- NaNO₃ (R32): r2SCAN formation energy from the elements -0.98 eV/atom [lab value: NaNO3 (R-3c): formation enthalpy -467.9 kJ/mol (298 K)]
- Ca₂Pt₂Al (C2/c): r2SCAN formation energy from the elements -1.09 eV/atom
- Mg₂AgIn (Fm-3m): r2SCAN formation energy from the elements -0.14 eV/atom
- Rb₂MgGeBr₆ (P2₁): r²SCAN+rVV10 formation energy from the elements -1.49 eV/atom
- CaOs2Al2B (P4/mmm): r²SCAN+rVV10 formation energy from the elements -0.40 eV/atom
- Li₂Tl₂SiS₄ (C222): r2SCAN formation energy from the elements -0.95 eV/atom
- LaAuGeH (P-3m1): r2SCAN formation energy from the elements -0.73 eV/atom
- Sr₂Mg₃Hg₅ (P4/mbm): r2SCAN formation energy from the elements -0.34 eV/atom
- SrPtN (P4₂/mmc): r2SCAN formation energy from the elements -0.82 eV/atom
- YThCu₄ (Imm2): r2SCAN formation energy from the elements -0.21 eV/atom
- La₄Te₃ (I-43d): r²SCAN+rVV10 formation energy from the elements -1.55 eV/atom
- Na₂MgHgP (P4/nmm): r²SCAN+rVV10 formation energy from the elements -0.46 eV/atom